Calculated properties

formula & case & functional & remark & result \\
\hline
non-crystalline Ga-Zn oxide of metal composition Ga:Zn = 1:1 & O atom (bonded to 1 Ga and 2 Zn; 3.87 Å from the defect) at interstitial H (charge -1; as a hydroxyl; nearest metals Ga at 2.4 Å, Zn at 2.5 Å, Zn at 2.5 Å, Ga at 2.8 Å and Ga at 3.0 Å) & HSE06 on r2SCAN geometries & such values missed their lab check; a learned potential made the glass; metals trap two of the electrons & ¹⁷O quadrupolar coupling constant C_Q 5.57 MHz \\
amorphous In-Zn oxide (In:Zn = 2:1) & O atom (bonded to 3 In at 2.08 to 2.14 Å), defect-free, quenched sample 7 & r2SCAN with semicore states & such values missed their lab check; a learned potential made the glass & ¹⁷O quadrupolar coupling constant C_Q 4.82 MHz \\
non-crystalline Ga-Zn oxide of metal composition Ga:Zn = 2:1 & O atom (bonded to 3 Ga; 2.35 Å from the defect) at interstitial H (charge -1; as a hydroxyl; nearest metals Ga at 2.5 Å, Ga at 2.5 Å, Ga at 2.6 Å, Ga at 3.0 Å and Ga at 3.1 Å) & LAK on r2SCAN geometries & such values missed their lab check; a learned potential made the glass; metals trap two of the electrons; includes a lasting rearrangement of the glass & ¹⁷O quadrupolar coupling constant C_Q 5.67 MHz \\
non-crystalline Ga-Zn oxide of metal composition Ga:Zn = 1:5 & O atom (bonded to 1 Ga and 3 Zn; 3.93 Å from the defect) at interstitial H (charge -1; as a hydroxyl; nearest metals Zn at 2.3 Å, Zn at 2.3 Å, Zn at 2.4 Å, Zn at 2.4 Å and Zn at 2.5 Å) & DFT (r2SCAN) & such values missed their lab check; a learned potential made the glass; it may ionize in a larger cell; metals trap two of the electrons, and in HSE06 such forms are almost never as stable as charge +1; includes a lasting rearrangement of the glass & ¹⁷O quadrupolar coupling constant C_Q -2.59 MHz; η$_Q$ 0.77 \\